Calculated properties

At the transition-state theory on optB88-vdW//r2SCAN+rVV10 level, (tert-butyl)(dimethylamino)dimethylsilane adsorbed on clean Cu(111) surface (cell footprint 0.88 nm²) (remark: not checked against measurements) shows a Arrhenius activation energy of molecular desorption (250 °C) of 0.82 eV, a log10 of the rate constant of molecular desorption in s⁻¹ (150 °C) of 7.6, a log10 of the rate constant of molecular desorption in s⁻¹ (250 °C) of 9.5, a log10 of the rate constant of molecular desorption in s⁻¹ (350 °C) of 10.7 and a log10 of the rate constant of molecular desorption in s⁻¹ (450 °C) of 11.6. At the transition-state theory on ωB97M-V//r2SCAN+rVV10 level, (dimethylamino)trimethylsilane adsorbed on clean a-HfO<sub>2</sub> surface (cell footprint 1.19 nm²) (remark: not checked against measurements; one patch of a glass that a learned potential made) shows a Arrhenius activation energy of molecular desorption (250 °C) of 1.77 eV, a log10 of the rate constant of molecular desorption in s⁻¹ (150 °C) of -2.1, a log10 of the rate constant of molecular desorption in s⁻¹ (250 °C) of 2.0, a log10 of the rate constant of molecular desorption in s⁻¹ (350 °C) of 4.7 and a log10 of the rate constant of molecular desorption in s⁻¹ (450 °C) of 6.7. At the transition-state theory on optB88-vdW//r2SCAN+rVV10 level, (2,4-dimethylpentadienyl)(ethylcyclopentadienyl)ruthenium adsorbed on a full inhibitor layer of butanal (bound by butanal → C4H7O* + ½ H2; 3.8 per nm²) on bare Ru(0001) (1.57 nm² cell) (remark: not checked against measurements; with estimated vibrations) shows a Arrhenius activation energy of molecular desorption (250 °C) of 0.74 eV, a log10 of the rate constant of molecular desorption in s⁻¹ (150 °C) of 10.0, a log10 of the rate constant of molecular desorption in s⁻¹ (250 °C) of 11.7 and a log10 of the rate constant of molecular desorption in s⁻¹ (350 °C) of 12.9. At the transition-state theory on HSE06-D3(BJ)//r2SCAN+rVV10 level, bis(ethylcyclopentadienyl)ruthenium adsorbed on a full inhibitor layer of pivalic acid (bound by tBuCOOH + NH2* → C5H9O2* + NH3; 3.4 per nm²), less one molecule per cell, on a-Si<sub>3</sub>N<sub>4</sub> with an areal density of 4.3 per nm² for NH<sub>2</sub> and 4.3 per nm² for NH (cell footprint 1.16 nm²) (remark: not checked against measurements; one patch of a glass that a learned potential made; the slab has a lower form; with estimated vibrations) shows a Arrhenius activation energy of molecular desorption (250 °C) of 0.74 eV, a log10 of the rate constant of molecular desorption in s⁻¹ (150 °C) of 9.4, a log10 of the rate constant of molecular desorption in s⁻¹ (250 °C) of 11.1 and a log10 of the rate constant of molecular desorption in s⁻¹ (350 °C) of 12.2.